With r2SCAN, we obtain for TiMo3Mn2B4 in Amm2 a maximum local magnetic moment of 2.64 μB, a μ_0M_s of 0.00 T, a Fermi-level spin polarization magnitude of 0.0 % and a ferromagnetic stabilization energy relative to the lowest competing magnetic order of -5 meV per magnetic atom. With PBE, we obtain for tetragonal As2 Cd1 Rh4 Sb1 in P4/mmm a ΔH$_f$ of -0.33 eV atom⁻¹. With r2SCAN+U, we obtain for monoclinic Cs2 Mn1 O3 in C2 an average volume per atom of 22.3 Å3/atom. Calculations on monoclinic Cl3 Cs2 I3 Th1 in P2$_1$ with r2SCAN yield a total magnetic moment per atom of 0.00 μB/atom. Calculations on orthorhombic Bi1 Hf2 Ni2 in Cmmm with r2SCAN yield a density of 12.51 g/cm3, an E$_{coh}$ per atom of 5.27 eV atom⁻¹ and a density of states at the Fermi level of 0.517 per eV per atom. Calculations on cubic Ag1 F2 Na1 in Fd$\bar{3}$m with r2SCAN yield a ΔH$_f$ of -2.04 eV atom⁻¹. With r2SCANh, we obtain for rhombohedral Na2 O6 Te1 Ti1 in R$\bar{3}$ an average volume per atom of 10.9 Å3/atom. Calculations on monoclinic Ba5 Co5 O14 in C2 with r2SCAN+U (remark: the magnetic order is undecided) yield a maximum local magnetic moment of 2.89 μB, a μ_0M_s of 0.32 T and a ferromagnetic stabilization energy relative to the lowest competing magnetic order of 0.0 meV per magnetic atom. Calculations on orthorhombic Be2 Mn1 O3 in Cmc2$_1$ with r2SCAN+U yield a density of 3.92 g/cm3. With r2SCAN+U, we obtain for trigonal F12 Mn5 in P312 a density of 3.87 g/cm3 and a decomposition energy ΔE$_d$ (compound minus competing phases) of 45 meV atom⁻¹. Calculations on Ba3Fe4CrO12 in R3 with r2SCAN+U yield a ΔH$_f$ of -2.24 eV atom⁻¹. With PBE, we obtain for VPO4 in I-4 a calculated bandgap energy of 1.03 eV.